DFT results

- CsCl-type LiAu (space group Pm-3m): PBEsol a-axis lattice constant 3.069 Å, calculated density 11.71 g/cm^3, mean nearest-neighbour distance 2.658 Å, shortest interatomic distance involving Au 2.658 Å